Q: What does DFT (r2SCAN) give for a Ga atom (bonded to 4 O; 3.87 Å from the defect) at an O vacancy (charge 0; the missing O was bonded to 1 Ga and 2 Zn; nearest metals Ga at 1.5 Å, Zn at 1.7 Å, Zn at 2.8 Å, In at 3.1 Å and Ga at 3.6 Å) in a-InGaZnO4 at a low density of 4.75 g/cm³ (remark: not checked against measurements; a learned potential made the glass; with the core hole its sign may differ)?
A: The Ga 1s binding energy shift in the initial-state approximation, relative to the Ga mean in the pristine film is -0.54 eV and the defect-induced initial-state shift in the Ga 1s binding energy of the same atom is 0.00 eV.

Q: What does DFT (r2SCAN) give for a Ga atom (bonded to 4 O; 3.68 Å from the defect) at an O vacancy (charge +2; the missing O was bonded to 2 In, 1 Ga and 1 Zn; nearest metals In at 2.1 Å, Ga at 2.2 Å, Zn at 2.5 Å, Zn at 3.6 Å and In at 3.6 Å) in amorphous oxide with a metal composition of In:Ga:Zn = 1:3:2 (remark: not checked against measurements; a learned potential made the glass; without the cell's charged background, about 0.2 eV higher per unit of positive charge; with the core hole its sign may differ)?
A: The Ga 1s binding energy shift in the initial-state approximation, relative to the Ga mean in the pristine film is 0.08 eV and the defect-induced initial-state shift in the Ga 1s binding energy of the same atom is 0.17 eV.

Task: estimate the DFT (r2SCAN) result for a Ga atom (bonded to 4 O; 3.80 Å from the defect) at an O vacancy (charge 0; the missing O was bonded to 2 Ga; nearest metals Ga at 1.3 Å, Ga at 1.6 Å, Ga at 3.0 Å, Ga at 3.5 Å and Ga at 3.7 Å) in amorphous Ga2O3 (remark: not checked against measurements; a learned potential made the glass; includes a lasting rearrangement of the glass; with the core hole its sign may differ).
Answer: Ga 1s binding energy shift in the initial-state approximation, relative to the Ga mean in the pristine film 0.28 eV and defect-induced initial-state shift in the Ga 1s binding energy of the same atom 0.17 eV

Task: estimate the DFT (r2SCAN) result for a Ga atom (bonded to 4 O; 3.08 Å from the defect) at interstitial H (charge -1; as a hydroxyl; nearest metals Zn at 2.5 Å, In at 2.7 Å, In at 2.7 Å, In at 2.9 Å and Ga at 3.1 Å) in amorphous oxide with a metal composition of In:Ga:Zn = 4:2:3 (remark: not checked against measurements; a learned potential made the glass; it may ionize in a larger cell; metals trap two of the electrons, and in HSE06 such forms are almost never as stable as charge +1; without the cell's charged background, about 0.2 eV higher per unit of positive charge; with the core hole its sign may differ).
Answer: Ga 1s binding energy shift in the initial-state approximation, relative to the Ga mean in the pristine film 0.13 eV and defect-induced initial-state shift in the Ga 1s binding energy of the same atom 0.11 eV

Task: estimate the DFT (r2SCAN) result for a Ga atom (with a share of the trapped electrons; neighbours O at 1.88, 1.91 and 2.11 Å; nearest metal Ga at 2.44 Å; 1.47 Å from the defect) at an O vacancy (charge 0; the missing O was bonded to 3 Ga; nearest metals Ga at 1.5 Å, Ga at 1.8 Å, Ga at 2.1 Å, Ga at 3.2 Å and Ga at 3.5 Å) in amorphous In-Ga-O with In:Ga = 1:5 (remark: not checked against measurements; a learned potential made the glass; with the core hole its sign may differ).
Answer: Ga 1s binding energy shift in the initial-state approximation, relative to the Ga mean in the pristine film 0.12 eV and defect-induced initial-state shift in the Ga 1s binding energy of the same atom -0.13 eV

Task: estimate the DFT (r2SCAN) result for a Ga atom (bonded to 4 O; 2.29 Å from the defect) at an O vacancy (charge +2; the missing O was bonded to 1 In and 2 Ga; nearest metals In at 2.1 Å, Ga at 2.2 Å, Ga at 2.3 Å, Ga at 2.7 Å and Ga at 3.2 Å) in amorphous In-Ga-O with In:Ga = 1:1 (remark: not checked against measurements; a learned potential made the glass; includes a lasting rearrangement of the glass; without the cell's charged background, about 0.2 eV higher per unit of positive charge; with the core hole its sign may differ).
Answer: Ga 1s binding energy shift in the initial-state approximation, relative to the Ga mean in the pristine film 0.34 eV and defect-induced initial-state shift in the Ga 1s binding energy of the same atom -0.02 eV

Q: What does DFT (r2SCAN) give for a Ga atom (neighbours O at 1.82, 1.84, 1.88 and 1.89 Å; nearest metal Zn at 3.05 Å; 2.28 Å from the defect) at interstitial H (charge +1; as a hydroxyl; nearest metals Ga at 2.3 Å, Zn at 2.6 Å, Ga at 2.7 Å, Zn at 2.9 Å and Zn at 3.1 Å) in amorphous Ga-Zn oxide (Ga:Zn = 1:5) (remark: not checked against measurements; a learned potential made the glass; without the cell's charged background, about 0.2 eV higher per unit of positive charge; with the core hole its sign may differ)?
A: The Ga 1s binding energy shift in the initial-state approximation, relative to the Ga mean in the pristine film is -0.02 eV and the defect-induced initial-state shift in the Ga 1s binding energy of the same atom is 0.41 eV.

Task: estimate the DFT (r2SCAN) result for a Ga atom (bonded to 4 O; to 5 O without the defect; 2.76 Å from the defect) at interstitial H (charge +1; as a hydroxyl; nearest metals Ga at 2.4 Å, Ga at 2.4 Å, Ga at 2.7 Å, Ga at 2.8 Å and Ga at 3.2 Å) in amorphous oxide with a metal composition of In:Ga:Zn = 1:2:1 (remark: not checked against measurements; a learned potential made the glass; includes a lasting rearrangement of the glass; without the cell's charged background, about 0.2 eV higher per unit of positive charge; with the core hole its sign may differ).
Answer: Ga 1s binding energy shift in the initial-state approximation, relative to the Ga mean in the pristine film -0.23 eV and defect-induced initial-state shift in the Ga 1s binding energy of the same atom -0.03 eV

Task: estimate the DFT (r2SCAN) result for a Ga atom (with a share of the trapped electrons; neighbours O at 1.90, 1.98, 2.03 and 2.18 Å; nearest metal Ga at 2.53 Å; 1.55 Å from the defect) at an O vacancy holding one H (charge -1; as H on metal; the missing O was bonded to 3 Ga; nearest metals Ga at 1.4 Å, Ga at 1.6 Å, Ga at 2.2 Å, Ga at 3.4 Å and Zn at 3.4 Å) in amorphous Ga-Zn-O with Ga:Zn = 2:1 (remark: not checked against measurements; a learned potential made the glass; metals trap two of the electrons, and in HSE06 such forms are almost never as stable as charge +1; without the cell's charged background, about 0.2 eV higher per unit of positive charge; with the core hole its sign may differ).
Answer: Ga 1s binding energy shift in the initial-state approximation, relative to the Ga mean in the pristine film 0.01 eV and defect-induced initial-state shift in the Ga 1s binding energy of the same atom 0.04 eV

Q: What does DFT (r2SCAN) give for a Ga atom (bonded to 4 O; 3.78 Å from the defect) at an O vacancy holding one H (charge -1; as H on metal; the missing O was bonded to 1 Ga and 2 Zn; nearest metals Ga at 1.5 Å, Zn at 1.7 Å, Zn at 1.8 Å, Zn at 2.7 Å and Ga at 3.3 Å) in amorphous oxide with a metal composition of In:Ga:Zn = 1:3:6 (remark: not checked against measurements; a learned potential made the glass; metals trap two of the electrons, and in HSE06 such forms are almost never as stable as charge +1; without the cell's charged background, about 0.2 eV higher per unit of positive charge; with the core hole its sign may differ)?
A: The Ga 1s binding energy shift in the initial-state approximation, relative to the Ga mean in the pristine film is -0.46 eV and the defect-induced initial-state shift in the Ga 1s binding energy of the same atom is 0.00 eV.